According to PET-OMat-S (machine-learned potential), a neutral C-on-Si antisite (next to 2 C) in Si4C3Ge [P-4m2] (supercell size: 32 atoms, reference: pure elements) has an energy of formation of 1.98 eV.

At the DFT (r2SCAN) level, a neutral Ti vacancy (site 2 of 3) in Ti5NbRu6 [I4/mmm] (supercell size: 24 atoms, reference: pure elements) shows an energy of formation of 3.53 eV.

At the PBE+D2 level, a neutral Al-on-Sc antisite (site 1 of 2) in Sc3Al2N5 [C2/m] (supercell size: 30 atoms, reference: pure elements) (remark: doubtful: it includes the strain energy of another functional's geometry) shows an energy of formation of 1.44 eV.

According to MACE-MPA-0 (machine-learned potential), a neutral O vacancy (next to 3 Al and 1 Zn) in Zn2GaAl3O8 [R-3m] (supercell size: 28 atoms, reference: pure elements) has an energy of formation of 6.36 eV.